First-principles data

monoclinic Bi2Sb4SeTe8 (Cm)
functional: HSE06+D3
average interlayer spacing: 10.28 Å

triclinic BiTeSe4 (P-1), sheet, thickness 1 layer
functional: DFT-LDA
E_form: 0.0 eV/atom

monoclinic Pt3Cu8 (C2/m), Co_Pt center (next to 11 Cu and 1 Pt), substitution level 1/9
functional: DFT (PBEsol)
density of states within about 0.4 eV of the Fermi energy: 0.478 states/eV per atom
DOS spin polarization near E_F: -23.02 %
net μ_spin per cell: 1.515 μB
highest spin moment of any atom: 1.551 μB

Pd2AsTe (P21/c), (100) surface, 8.1 Å film
functional: HSE06 hybrid DFT
density of states within about 0.2 eV of the Fermi energy: 0.289 states/eV per atom

rhombohedral BaCa2Mg9 (R-3m)
functional: MACE-MPA-0 (machine-learned potential)
E_form: -0.1 eV/atom

RuRh5Al6 (Immm), Ge substituting for Al (next to 6 Rh and 2 Ru), 1 in 12
functional: DFT (PBEsol)
remark: doubtful
density of states within about 0.4 eV of the Fermi energy: 0.272 states/eV per atom

(100) monoclinic ordered Ga0.4Al0.6P surface (C2), film thickness 4.3 Å
functional: HSE06 hybrid DFT
calculated VBM–CBM gap: 1.7 eV

La2Pt3Zn4In (P-4m2), neutral Zn-on-Pt antisite (8-fold site), 30-atom cell, from the pure elements
functional: HSE06 hybrid DFT
remark: doubtful: it includes the strain energy of another functional's geometry
defect formation enthalpy ΔH_f: 1.1 eV

monoclinic Pd3Ni2 (C2/c), neutral Va_Pd center (next to 6 Ni and 6 Pd), in the palladium-rich limit, using a cell of 30 atoms
functional: PET-OMat-S (machine-learned potential)
defect formation enthalpy ΔH_f: 1.3 eV

rhombohedral zirconium disulfide (R-3m)
functional: HSE06+D3
calculated smallest direct gap: 2.575 eV
directional harmonic mean hole mass ⟨1/m_h*⟩⁻¹: 0.833 m_0

monoclinic ordered Ta0.5Nb0.5S2 (C2/m)
functional: rev-vdW-DF2
mean atomic volume: 19 Å3/atom

cubic MnZnGa4O8 (F-43m)
functional: BLYP
remark: doubtful: it includes the strain energy of another functional's geometry
E_form: -1.8 eV/atom

rhombohedral germanium selenide (R-3m), sheet, thickness 1 layer
functional: DFT-LDA
E_form: 0.0 eV/atom

orthorhombic MnCuFeGe3 (Imma)
functional: DFT-LDA
density of states within about 0.4 eV of the Fermi energy: 0.737 states/eV per atom
DOS spin polarization near E_F: -8.67 %
highest spin moment of any atom: 1.321 μB

(100) orthorhombic Sn2Ge3C surface (Imm2), film thickness 3.9 Å
functional: HSE06 hybrid DFT
calculated smallest direct gap: 1.206 eV

monoclinic ordered LaPSe0.875S0.125 (Pm)
functional: r2SCAN meta-GGA
D_calc: 5.404 g/cc
average nearest-neighbor distance: 2.729 Å
cell length a: 5.872 Å
unit cell dimension b: 5.748 Å
c-axis lattice parameter: 17.70 Å
angle β between the conventional lattice vectors a and c: 90.02 °

monoclinic lithium orthotantalate (C2/m)
functional: HSE06 hybrid DFT
cell length a: 9.875 Å
unit cell dimension b: 3.044 Å
c-axis lattice parameter: 5.117 Å
D_calc: 5.891 g/cc
average nearest-neighbor distance: 1.979 Å
angle β between the conventional lattice vectors a and c: 103.1 °

HfTi7S8 (P-6m2)
functional: r2SCAN meta-GGA
mean atomic volume: 15 Å3/atom

Cd3Hg2Se5 (Imm2), Cl substituting for Se (site 1 of 3), 10% Cl
functional: HSE06 hybrid DFT
calculated largest energy gap near the Fermi level: 0.675 eV
calculated gap between the highest occupied and lowest unoccupied levels: 0.000 eV

trigonal diplatinum silicide (P31m), Pb_Si center (site 1 of 2), substitution level 1/9
functional: HSE06 hybrid DFT
ΔE_sub: 3.3 eV

MnIrCoAl (F-43m), (110) surface, 4.1 Å film
functional: HSE06 hybrid DFT
remark: doubtful: it includes the strain energy of another functional's geometry
surface energy γ: 2.1 J/m2

trigonal Co2AuCu3Sn6 (P312)
functional: rMS-RPBEl
remark: doubtful: it includes the strain energy of another functional's geometry
E_form: -0.1 eV/atom

Y2Ge2Bi (P4/mbm), Cd substituting for Bi, 1 in 6
functional: HSE12s
density of states within about 0.4 eV of the Fermi energy: 0.405 states/eV per atom

cubic strontium titanate (Pm-3m), Ir_Ti center, substitution level 1/8
functional: HSE06 hybrid DFT
remark: doubtful: it includes the strain energy of another functional's geometry
ΔE_sub: 8.2 eV

tetragonal K2CdGeSe4 (I-42m)
functional: DFT (PBEsol)
remark: without LO-TO splitting
top zone-centre optical mode: 268 cm⁻¹

(010) monoclinic ordered Cd0.25Zn0.75Se0.5Te0.5 surface (Cm), film thickness 6.3 Å
functional: HSE06 hybrid DFT
surface energy γ: 0.3 J/m2

MoTe2, Ta substituting for Mo in a sheet, 1 in 12
functional: rev-vdW-DF2
calculated largest energy gap near the Fermi level: 0.984 eV
calculated gap between the highest occupied and lowest unoccupied levels: 0.000 eV

stishovite (silica) (P4_2/mnm), (100)-oriented surface, film thickness 4.2 Å
functional: non-SCC DFTB (tight binding)
surface energy γ: 0.9 J/m2
experiment: SiO2 (amorphous, fused silica): mean surface energy 0.3 J/m² (approximate, solid-vapour)

monoclinic CoPdNi2 (Cm), neutral Co_Pd center, supercell size: 36 atoms, reference: pure elements
functional: r2SCAN meta-GGA
defect formation enthalpy ΔH_f: -0.2 eV

ZrTi2Al5 (I4/mmm), Si substituting for Al (next to 8 Al and 4 Zr), 1 in 25
functional: HSE06 hybrid DFT
remark: doubtful: it includes the strain energy of another functional's geometry
ΔE_sub: 0.1 eV

FeCoSi (P-3m1)
functional: CHGNet 0.3.0 (machine-learned potential)
Fe2Si–Co2Si mixing energy (P-3m1 endmembers as reference): -28.34 meV per atom

CoNi2, (001) film, thickness ≈ 12 Å, indexed as {111} in the underlying cubic cell, Fe substituted for the outermost Ni
functional: r2SCAN meta-GGA
density of states within about 0.2 eV of the Fermi energy: 0.834 states/eV per atom
DOS spin polarization near E_F: -68.66 %
highest spin moment of any atom: 3.012 μB